Simulation summary

formula & symmetry & functional & remark & net magnetization [Bohr magnetons per atom] \\
\hline
W3Mo3Te8 & R-3 & rev-vdW-DF2 & - & 0.00 \\
Zr$_{2}$Ta$_{2}$C$_{3}$ & C2/m & DFT (r2SCAN) & - & 0.00 \\
Li8Mg3Zn3S10 & Pmm2 & DFT (r2SCAN) & - & 0.00 \\
Al8Sb2Te9 & P21 & r²SCAN+rVV10 & - & 0.00 \\
Nd2YTaN4 & C2/c & DFT (r2SCAN) & 4f moments left out & 0.00 \\
CsCl-type RhBe & - & DFT (r2SCAN) & - & 0.00 \\
Zr4Mn3Fe3Co2 & R-3m & DFT (r2SCAN) & - & 1.22 \\
Sc$_{6}$Hf$_{4}$C$_{8}$Bi & P2/m & DFT (r2SCAN) & the magnetic order is undecided & 0.05 \\
Mo₁₇TcS₃₆ & Amm2, no. 38 & HSE06+D3 & the magnetic order is undecided & 0.02 \\
LaSc$_{18}$Hf$_{5}$N$_{24}$ & I4/mmm & DFT-PBEsol & - & 0.00 \\
ZrSnTe & P4/nmm & r²SCAN+rVV10 & - & 0.00 \\
SrCuAs & P6$_{3}$/mmc & DFT (r2SCAN) & - & 0.00 \\